Ge2NbSi2W (C2/m, no. 12) / DFT (PBEsol) / B0 189 GPa
CoLa3Sn (Pm-3m, no. 221) / SevenNet-l3i5 (machine-learned potential) / formation energy per atom -0.5 eV/atom
BeS3Zn2 (Imm2, no. 44) / WC / theoretical smallest valence-to-conduction band gap at the same k-point 2.750 eV
rock-salt cesium fluoride (Fm-3m, no. 225), ε_[001] = +1.6%, uniaxial / r2SCAN meta-GGA / theoretical E_gap 6.0 eV; vs expt.: unstrained CsF (Fm-3m): band gap = 10.0 eV
C4Hf3Zr (Pmmm, no. 47) / r2SCAN meta-GGA / Debye temperature derived from elastic moduli 584.7 K
CaMg5Sb4 (P-3m1) / PET-OMAD-S (machine-learned potential) / B0 42 GPa
FeGa2Si (P6_3/mmc, no. 194) / HSE06 hybrid DFT (remark: without LO-TO splitting) / highest-frequency Γ mode without LO–TO splitting 378 1/cm
AsCa2LiO (P4/mmm, no. 123) / DFT (PBEsol) / hole conductivity effective mass (directional harmonic mean) 0.133 m₀ / GH 54.44 GPa / Young's modulus E in the Hill approximation 128.8 GPa / second-order elastic constant C11 152.0 GPa / second-order elastic constant C12 33.74 GPa
V3TiRh2 (P4mm) / MS-B86bl / density of states within about 0.2 eV of the Fermi energy 1.220 states/eV per atom
YNi2GeP (I4mm) / HSE06 hybrid DFT / formation energy per atom -1.0 eV/atom
Rb2MgCl2Br2 (I4/mmm) / DFT-LDA / electron effective mass m* 0.36 m₀
Ag2Bi2LaSr (P-3m1, no. 164) / HSE06 hybrid DFT (remark: without LO-TO splitting) / highest-frequency Γ mode without LO–TO splitting 139 1/cm